First-principles data

We ran PBEsol+DMFT on Ni2CoCr (P4/mmm) and found that its max. long-lived d moment (PM state) is 1.977 μ_B, its maximum equal-time d-shell moment is 2.770 μ_B and its quasiparticle mass renormalization is 2.886.
When Rh4Pt3Ir (R-3m) (at 4.5 GPa) is calculated with mBEEF, the theoretical band gap is 0.00 eV.
When Ru2Al3 (I4/mmm) (-4.5% biaxial strain in the (110) plane) is calculated with GGA-PBEsol, the lowest optical-branch frequency at the BZ center (negative for an imaginary mode) is 134.9 cm-1.
When Cr2Ta (Fd-3m) is measured, a = 6.961 Å (MgCu2 type (C15), low-temperature form, X-ray diffraction). When Cr2Ta (phase not stated) is measured, the density is 11.23 g/cm³ (X-ray density). When Cr2Ta (Fd-3m) is calculated with r²SCAN, the unit cell dimension a is 6.894 Å, the ρ_calc is 11.55 g cm⁻³, the mean nearest-neighbour (NN) spacing is 2.577 Å, the smallest first-neighbour distance of tantalum is 2.858 Å and the maximum distance from Ta to its first-shell neighbors is 2.985 Å.